DFT results

formula  space group  method  absolute CBM offset between spin channels [eV]  energy of the next band above the CBM at the same k-point, relative to the CBM [eV]  closest approach in energy of the top valence band to the next lower band around the VBM [eV]  lowest hole effective mass in any crystal direction [m_0]  highest hole effective mass in any crystal direction [m_0]  energy separation between the VBM and the opposite-spin valence band edge [eV]
rhombohedral MoSr₃O₆  R3̄, #148  a calculation of effective masses (r2SCAN on HSE06's structure, without spin-orbit coupling)  0.00  0.20  0.00  5.41  7.72  0.00